- monoclinic ErCl3 [C2/m]: optB86b-vdW heat of formation -2.5 eV atom⁻¹; vs experiment: formation enthalpy -998.7 kJ/mol (298 K)
- cubic Laves phase CeAl2: revPBE heat of formation -0.5 eV atom⁻¹; vs experiment: formation enthalpy -175.73 kJ/mol (298 K)